HSE06 gives Cu₄SeO (P-43m) a calculated density of 5.417 g/cm³, a ⟨d_NN⟩ of 1.922 Å, an average distance between O and its 4 nearest neighbours of 1.856 Å and an average distance between Se and its 4 nearest neighbours of 2.256 Å.

r²SCAN gives BeHgCdSe₃ (Imm2) a directional harmonic mean hole mass ⟨1/m_h*⟩⁻¹ of 0.220 m₀.

HSE06 predicts that ZrSn₃O₈ (Immm) (remark: doubtful: it includes the strain energy of another functional's geometry) has an energy of mixing ΔE_mix (reference states: SnO₂ and ZrO₂, both in space group P42/mnm) of 20.34 meV atom⁻¹.

r²SCAN predicts that AgBPbO₄ (I-4) (keeping the AgBGeO₄ lattice) has a theoretical E_gap of 0.00 eV.

PBEsol predicts that η-AuSn₄ (Ccce) (+1.6% strain applied along the [001] axis) has a mean density of states in a window of roughly ±0.2 eV centred on E_F of 0.451 states/eV per atom, a strain-induced change in total energy of 1.133 meV atom⁻¹ and an axial stress under uniaxial loading (tensile positive) of 0.963 GPa.

HSE06 gives Sr2Lu2Cu2Se3S3 (Cm) an enthalpy of formation of -1.80 eV per atom.

PET-OMat-S+D3(BJ) (machine-learned potential) gives Mg₂SnSiN₄ (I-42m) (-3% strain applied along the [100] axis) a strain-induced change in total energy of 3.138 meV atom⁻¹ and an axial stress under uniaxial loading (tensile positive) of -2.675 GPa.

PET-OMAD-S (machine-learned potential) gives ScZrN2 (P4/mmm) (-1% uniaxial strain along [110]) (remark: without LO-TO splitting) a maximum zone-center phonon frequency (no LO-TO splitting) of 559 1/cm.

Stillinger-Weber (force field) predicts that HgCd3S4 (P-4m2) has an atomic volume of 24.9 Å³ per atom.

HSE06 gives Sn₂GeSi (Cm) (remark: doubtful) an average v_F of 9.417 10⁵ m/s.

PBEsol predicts that BaZrN₂O₈ (P-3m1) has a softest optical mode frequency at q = 0 (negative if unstable) of -143.1 1/cm, a mean electronic dielectric constant ε_∞ of 3.590, a directionally averaged long-wavelength refractive index of 1.895 and a birefringence Δn (n_e − n_o) of -0.047.

rSCAN gives W2IrPt (Cmmm) (remark: doubtful: it includes the strain energy of another functional's geometry) an enthalpy of formation of -0.22 eV per atom.

r²SCAN+rVV10 predicts that Ta3NbAs4O4 (P1) has a mean density of states in a window of roughly ±0.4 eV centred on E_F of 0.334 states/eV per atom.

PET-OMAD-S (machine-learned potential) gives HfSnO₄ (Cmmm) an orientation-averaged phonon thermal conductivity at 300 K of 26.82 W/(m K) and an isotopically pure lattice thermal conductivity κ_pure at 300 K, averaged over x, y and z of 27.30 W/(m K).

LDA gives TiSi₂Se₆ (P-31m) a mean density of states in a window of roughly ±0.2 eV centred on E_F of 0.281 states/eV per atom.

r²SCAN gives antifluorite Mg₂Si (+4.5% shear, axes [001] and [110]) a strain-induced change in total energy of 6.800 meV atom⁻¹ and a shear stress of 2.289 GPa.